{"formula": "potassium niobium tungsten oxide KNbWO6", "sg": "Cm, no. 8", "xc": "r²SCAN", "magnetization M [μB/atom]": 0.00}
{"formula": "Fe-Ga compound Fe2Ga3", "sg": "P4/m, no. 83", "xc": "r²SCAN", "maximum local magnetic moment [μ_B]": 2.05, "volume magnetization μ_0M [T]": 0.67, "magnitude of the spin polarization at the Fermi level [%]": 15, "energy of the lowest non-ferromagnetic order relative to the ferromagnetic state [meV per magnetic atom]": 7.3}
{"formula": "tetragonal indium monotelluride", "xc": "r²SCAN", "ρ_calc [g cm⁻³]": 6.04, "signed distance to the hull of all other phases (positive above) [meV/atom]": 93, "cohesive energy per atom [eV atom⁻¹]": 2.72, "measured": "density = 6.29 g/cm³ (tetragonal)"}
{"formula": "MnVO3", "sg": "P-1", "xc": "r²SCAN", "ρ_calc [g cm⁻³]": 4.91}